Computed values

Compound, Space group, Case, Method, Remark, Result
rhombohedral ZrTe₂, R3̄m, ε_biax = -0.5% in the (0001) plane, r²SCAN+rVV10, -, electronic density of states near the Fermi level (within about 0.2 eV) 0.228 states/eV per atom; ⟨v_F⟩ 4.461 10⁵ m/s; strain energy per atom 0.510 meV atom⁻¹; ⟨σ_∥⟩ (tension positive) -0.429 GPa
orthorhombic Mo₃Cu, Cmmm, -, mBEEF, -, electronic density of states near the Fermi level (within about 0.2 eV) 0.575 states/eV per atom; ⟨v_F⟩ 6.248 10⁵ m/s
NbRuMo4, Cmm2, -, vdW-DF-cx, -, electronic density of states near the Fermi level (within about 0.2 eV) 0.996 states/eV per atom; spin polarisation near the Fermi level -4.10 %; maximum local spin moment 0.317 μ_B
tetragonal Mg₂CdN₂, I4/mmm, lattice fixed to that of Mg₂ZnN₂, DFT-PBEsol, -, electronic density of states near the Fermi level (within about 0.2 eV) 0.180 states/eV per atom
cubic InSnBi, F4̄3m, -, DFT-PBEsol, -, electronic density of states near the Fermi level (within about 0.2 eV) 0.671 states/eV per atom; ⟨v_F⟩ 8.765 10⁵ m/s
CoPdCu2N, P4/mmm, -3% biaxial strain in the (001) plane, AM05, doubtful, electronic density of states near the Fermi level (within about 0.2 eV) 0.678 states/eV per atom; strain energy per atom 22.13 meV atom⁻¹
orthorhombic Zr₂Ni₂Sn, Cmmm, ε_biax = +1.5% in the (010) plane, DFT (LDA), -, electronic density of states near the Fermi level (within about 0.2 eV) 0.655 states/eV per atom; strain energy per atom 5.724 meV atom⁻¹; ⟨σ_∥⟩ (tension positive) 3.378 GPa
TaNb2HfC4, P3m1, -, WC, -, electronic density of states near the Fermi level (within about 0.2 eV) 0.497 states/eV per atom
cubic CrGe, P2₁3, -, DFT (LDA), -, electronic density of states near the Fermi level (within about 0.2 eV) 0.961 states/eV per atom; spin polarisation near the Fermi level 26.75 %; maximum local spin moment 0.768 μ_B
hexagonal TaZnNi, P6₃/mmc, -, LAK, -, electronic density of states near the Fermi level (within about 0.2 eV) 0.522 states/eV per atom
orthorhombic Ti₅Pd, Cmmm, uniaxial [100] strain of +1%, DFT-r2SCAN, -, electronic density of states near the Fermi level (within about 0.2 eV) 1.267 states/eV per atom; strain energy per atom 0.539 meV atom⁻¹; uniaxial tensile stress (negative in compression) 0.950 GPa
tetragonal HfZrIn, P4/nmm, -, DFT-PBEsol, -, electronic density of states near the Fermi level (within about 0.2 eV) 0.898 states/eV per atom; polycrystalline shear modulus in the Voigt-Reuss-Hill approximation 33.09 GPa; VRH Young's modulus 89.48 GPa; C11 124.0 GPa; C12 97.26 GPa; C13 62.85 GPa
monoclinic Sb₃AlN₃As, Pm, -, DFT-HSE06, -, electronic density of states near the Fermi level (within about 0.2 eV) 0.174 states/eV per atom
Ti3NbC3N, Amm2, -, OFR2, -, electronic density of states near the Fermi level (within about 0.2 eV) 0.333 states/eV per atom
TiW2Co, Imm2, -, optB88-vdW, -, electronic density of states near the Fermi level (within about 0.2 eV) 1.018 states/eV per atom; ⟨v_F⟩ 2.777 10⁵ m/s; spin polarisation near the Fermi level -7.43 %; maximum local spin moment 1.078 μ_B
monoclinic Ti₂V₂CN₃, Pm, -, DFT-HSE06, -, electronic density of states near the Fermi level (within about 0.2 eV) 0.217 states/eV per atom